Compound	Space group	Case	Theory	Average volume per atom [Å³ per atom]
TiWN2	P-3m1	at 15 GPa	PET-MAD-S 1.6 (machine-learned potential)	9.4